Calculated properties

* Ca3AsCl3 in Pm-3m, no. 221: r²SCAN+rVV10 mean on site force constant (Ca) 82 N/m, mean on site force constant (As) 128 N/m, mean on site force constant (Cl) 44 N/m
* InP4N7 in Pmn21, no. 31: DFT (r2SCAN) mean on site force constant (In) 39 N/m, mean on site force constant (P) 761 N/m, mean on site force constant (N) 461 N/m